subsurface Cl interstitial at the Si-terminated IrSi(011) surface, lattice setting b < a < c, 1.3 × 10¹⁴ Cl atoms/cm², most stable site at depth ≤ 2.15 Å by RPBE on rescaled rev-vdW-DF2 geometries (remark: the same calculation in rev-vdW-DF2 missed its lab check on pure metals; a host atom moved far off its site; metastable, as a structure with a displaced host atom lies over 1 eV lower) → energy of absorption per Cl atom from HCl gas, releasing ½ H2 gas (negative for exothermic uptake) 5.66 eV, energy referenced to chlorine adsorbed on the surface 6.73 eV
subsurface interstitial B under the Ni-terminated δ-Ni2Si(100) surface, axes b < a < c, 1.9 B atoms/nm², most stable site 2.15 to 4.3 Å deep by RPBE on rescaled rev-vdW-DF2 geometries (remark: the same calculation in rev-vdW-DF2 missed its lab check on pure metals; the clean slab may be magnetic; a host atom moved far off its site; metastable, as a structure with a displaced host atom lies lower) → E_abs = E(host + B) − E(host) − [E(BH3, gas) − 3/2 E(H2, gas)] 0.87 eV
H absorbed interstitially just under the (110) surface of Cu, energetically most favourable site 2.15–4.3 Å into the slab, at 1.8 H atoms per square nanometre by BEEF-vdW on rescaled rev-vdW-DF2 geometries → absorption energy per H atom with respect to H2 gas (negative when exothermic) 0.69 eV
subsurface S interstitial at the Al-terminated Al3Ti(110) surface, energetically most favourable site 2.15–5 Å into the slab, at 1.4 S atoms per square nanometre by rev-vdW-DF2 (remark: this method missed its lab check on pure metals; metastable, as a structure with a displaced host atom lies over 1 eV lower) → S absorption energy relative to H2S(g) − H2(g) (negative if exothermic) 1.59 eV, energy referenced to sulfur adsorbed on the surface 3.70 eV
subsurface H_i beneath Al/Ru-terminated RuAl(110), energetically most favourable site 2.15–4.3 Å into the slab, at 1.3 H atoms per square nanometre by r2SCAN+rVV10 on rescaled rev-vdW-DF2 geometries (remark: the same calculation in rev-vdW-DF2 missed its lab check on pure metals; the slab may have a lower magnetic state) → absorption energy per H atom with respect to H2 gas (negative when exothermic) 0.32 eV, energy referenced to hydrogen adsorbed on the surface 1.12 eV
subsurface C interstitial at the Al-terminated Al3Ta(110) surface, energetically most favourable site 2.15–5 Å into the slab, at 1.4 C atoms per square nanometre by rev-vdW-DF2 (remark: this method missed its lab check on pure metals) → absorption energy (C referenced to gas-phase CH4 − 2 H2, negative = exothermic) 2.24 eV, energy referenced to carbon adsorbed on the surface -0.41 eV
subsurface interstitial C under the stepped Rh(211) surface, 1.4 C atoms/nm², most stable site 2.15 to 4.3 Å deep by RPBE on rescaled rev-vdW-DF2 geometries (remark: the same calculation in rev-vdW-DF2 missed its lab check on pure metals) → absorption energy (C referenced to gas-phase CH4 − 2 H2, negative = exothermic) 2.30 eV, energy referenced to carbon adsorbed on the surface 1.07 eV
subsurface B_i beneath Si/Ti-terminated TiSi(210), axes b < c < a, 1.0 B atoms/nm², most stable site up to 2.15 Å deep by r2SCAN+rVV10 on rescaled rev-vdW-DF2 geometries (remark: the same calculation in rev-vdW-DF2 missed its lab check on pure metals; run without spin, though it may be magnetic; a host atom moved far off its site) → E_abs = E(host + B) − E(host) − [E(BH3, gas) − 3/2 E(H2, gas)] -0.99 eV, energy referenced to boron adsorbed on the surface -1.60 eV